First-principles data

We ran hybrid DFT (HSE06) on HfY₂N₃ (space group P3̄m1) (remark: doubtful: it includes the strain energy of another functional's geometry) and found that its enthalpy of formation is -1.85 eV/atom.
When CaSbO₄ (space group P1̄) is calculated with DFT (PBEsol), the enthalpy of formation is -1.94 eV/atom.
We ran r²SCAN+SOC on Ir₅Ru₄V₄ (space group I4/m) (remark: doubtful: it includes the strain energy of another functional's geometry) and found that its enthalpy of formation is -0.35 eV/atom.
When SnNiPd (space group P6̄2m) is calculated with DFT (PBEsol), the enthalpy of formation is -0.33 eV/atom.
We ran r²SCAN-L on CaNi2SiAs (space group I4mm) (remark: doubtful: it includes the strain energy of another functional's geometry) and found that its enthalpy of formation is -0.67 eV/atom.
We ran PBEsol+D3 on InGa2Te2Se (space group Cm) (remark: doubtful: it includes the strain energy of another functional's geometry) and found that its enthalpy of formation is -0.35 eV/atom.
When BiCuAgSr₂As (space group Cm) is calculated with GAM (remark: doubtful: it includes the strain energy of another functional's geometry), the enthalpy of formation is -0.27 eV/atom.
We ran hybrid DFT (HSE06) on ScCoH3 (space group Cmcm) (remark: doubtful: it includes the strain energy of another functional's geometry) and found that its enthalpy of formation is -0.46 eV/atom.
We ran PET-OMat-S (machine-learned potential) on Fe5Co6Si (space group Immm) and found that its enthalpy of formation is -0.16 eV/atom.
When Ru₂CsAs₂ (space group I4/mmm) is calculated with DFT (r2SCAN), the enthalpy of formation is -0.50 eV/atom.
We ran AM05 on MoTi₄C₄ (space group I4/m) (remark: doubtful: it includes the strain energy of another functional's geometry) and found that its enthalpy of formation is -0.74 eV/atom.
When Sn₂AgYS₄ (space group P2/m) is calculated with DFT (r2SCAN), the enthalpy of formation is -0.92 eV/atom.